tetragonal KNa$_2$AsO$_4$ (I$\bar{4}$2m) by LDA -> formation energy per atom -1.94 eV atom⁻¹
PtPdCu2 (Fm-3m) by GGA-PBEsol -> formation energy per atom -0.10 eV atom⁻¹
monoclinic Pb$_3$TiO$_5$ (P2$_1$), Ag$_\text{Pb}$ defect (site 2 of 3), 16.7% Ag by mBJ -> cell spin magnetic moment 1 Bohr magnetons, maximum local spin moment 0.461 Bohr magnetons
Pd3AgCu2 (P-3m1), (10-10) surface, 4.7 Å film by EAM (force field) -> surface energy σ 1.57 J/m2
monoclinic ScWN$_3$(001) slab (P2$_1$/m), 7.5 Å film by MS2 -> calculated minimum direct band gap 2.404 eV
GdPdSb, slab model of the (10$\bar{1}$0) surface, about 8 Å thick, with Pt for the outermost Pd by r²SCAN -> density of states within about 0.2 eV of the Fermi energy 0.334 states/eV per atom, spin polarization P close to the Fermi level 38.83 %, maximum local spin moment 6.896 Bohr magnetons
LiH2OCl (Pmma), N substituting for O, 1 in 8 by r²SCAN -> substitution energy E$_{sub}$ 4.38 eV
monoclinic Li$_2$CuSbS$_4$ (Pc) by r²SCAN -> directionally averaged hole effective mass (harmonic mean) 0.956 m_e
Mg2ZnCdS3Se (P4/mmm) by r²SCAN -> formation energy per atom -1.10 eV atom⁻¹
triclinic Hf$_4$Co$_2$SnSb (P$\bar{1}$) by r²SCAN -> density of states within about 0.4 eV of the Fermi energy 0.646 states/eV per atom, formation energy referenced to the P21/m phases of Hf$_2$CoSn and Hf$_2$CoSb 1.280 meV/atom
triclinic YAu$_8$Al$_4$ (P$\bar{1}$), neutral Y$_\text{Au}$ defect (next to 4 Al, 5 Au and 1 Y), 26-atom cell by HSE -> density of states within about 0.4 eV of the Fermi energy 0.266 states/eV per atom
orthorhombic LaRhIn$_2$ (Cmcm), Fe$_\text{Rh}$ defect, 1 in 8 by GGA-PBEsol -> density of states within about 0.4 eV of the Fermi energy 0.476 states/eV per atom
monoclinic Cd$_5$Zn$_3$S$_7$Te (Cm), neutral V$_\text{S}$ defect (site 5 of 5), 32-atom cell, from the pure elements by GGA-PBEsol -> formation energy E$_f$ 2.62 eV
triclinic SnGe$_3$Se$_4$S$_4$ (P1) by r2SCAN+D3(BJ) -> density 3.983 g/cm^3, average nearest-neighbor distance ⟨d$_{NN}$⟩ 2.292 Å, unit-cell edge length a 6.202 Å, unit-cell parameter b 6.215 Å, length of lattice vector c 8.566 Å, mean separation ⟨d⟩ between germanium and its 4 closest neighbors 2.288 Å
tetragonal Rb$_2$NaIrCl$_6$ (I4/m), neutral V$_\text{Cl}$ defect (6-fold site), 30-atom cell by mTASK -> cell spin magnetic moment 1.011 Bohr magnetons, maximum local spin moment 0.702 Bohr magnetons
tetragonal BaPb$_3$Se$_3$S (I4/mmm) by r²SCAN -> effective mass of electrons 0.20 m_e